{"compound": "BaNi2Sc8O15", "space_group": "Cmc21", "method": "r²SCAN+U", "V/N [Å3/atom]": 12.0}
{"compound": "lithium manganese iridium oxide LiMnIrO6", "space_group": "C2, monoclinic", "method": "DFT (r2SCAN)", "E above hull [meV per atom]": 147, "atomisation energy per atom [eV per atom]": 4.49, "mass density [g/cm3]": 6.08, "DFT+SOC formation energy [eV per atom]": -1.280}
{"compound": "Co-Ni-Rh compound Co2Ni5Rh", "space_group": "Pbam, orthorhombic", "method": "DFT (r2SCAN)", "main component Vzz of the EFG tensor at Co [×10²¹ V/m²]": -3.06, "(Vxx − Vyy)/Vzz at the Co site": 0.85, "size of the Co NMR quadrupolar coupling CQ [MHz]": 31.1, "maximum cobalt nuclear quadrupole resonance (NQR) frequency [MHz]": 6.14, "main component Vzz of the EFG tensor at Rh [×10²¹ V/m²]": -1.41, "(Vxx − Vyy)/Vzz at the Rh site": 0.50}
{"compound": "KNa2PbF8", "space_group": "P2/m", "method": "DFT (r2SCAN)", "size of the Na NMR quadrupolar coupling CQ [MHz]": 2.97, "maximum sodium nuclear quadrupole resonance (NQR) frequency [MHz]": 1.49, "main component Vzz of the EFG tensor at Pb [×10²¹ V/m²]": 9.69, "(Vxx − Vyy)/Vzz at the Pb site": 0.67}
{"compound": "Ba-Pt-In compound BaPt2In9", "space_group": "P6/mmm, hexagonal", "method": "DFT (r2SCAN)", "intraband plasma frequency [eV]": 3.49, "Fermi-surface rms average of vF [×10⁵ m/s]": 5.49, "ρλ [×10⁻¹⁶ Ω m²]": 24.4, "lowest plasma frequency ωp [eV]": 3.42, "maximum Drude plasma frequency [eV]": 3.63, "product of bulk resistivity and mean free path (ρ0λ) along the optimal axis [×10⁻¹⁶ Ω m²]": 22.0}
{"compound": "Ni-Pt-Zn compound Ni3PtZn4", "space_group": "Pmmm, orthorhombic", "method": "DFT (r2SCAN)", "L*": 80, "a* coordinate in CIELAB color space": 0.00, "CIELAB b* (+ yellow, − blue)": 9, "CIELAB chroma C*": 9}
{"compound": "Ni(SO4)2", "space_group": "R3", "method": "r²SCAN+U", "ab-plane hole mass [m₀]": 10, "effective hole mass along the crystallographic c axis [m₀]": 9.0}
{"compound": "Ni-Rh-Cu compound Ni5Rh2Cu", "space_group": "I4/mmm, tetragonal", "method": "DFT (r2SCAN)", "average imaginary part of the interband relative permittivity (800–2500 nm)": 64}
{"compound": "W-Mo compound W3Mo13", "space_group": "Amm2, orthorhombic", "method": "DFT (r2SCAN)", "unscreened free-electron (Drude) plasma energy [eV]": 7.41, "lowest plasmon energy ħω_pl [eV]": 11.03, "opaque-surface solar absorptance α_sol [%]": 34, "visible transmittance T_vis at a film thickness of 10 nm [%]": 14, "energy width ΔE of the hyperbolic window [eV]": 0.00, "average imaginary part of the interband relative permittivity (800–2500 nm)": 20}
{"compound": "Ba-Cu-Au compound Ba3CuAu3", "space_group": "Imm2, orthorhombic", "method": "DFT (r2SCAN)", "real dielectric function ε1(633 nm)": -3.1, "ε2 at 633 nm": 11}
{"compound": "RbNp(PO4)2", "space_group": "C2/m", "method": "r²SCAN+U", "mean net atomic charge of Rb from Bader analysis [e]": 0.92, "mean net atomic charge of Np from Bader analysis [e]": 2.90, "mean net atomic charge of P from Bader analysis [e]": 3.86, "mean net atomic charge of O from Bader analysis [e]": -1.44}
{"compound": "CoV3Sb2P6O24", "space_group": "P1, triclinic", "method": "r²SCAN+U", "formation energy from the elements [eV per atom]": -2.28}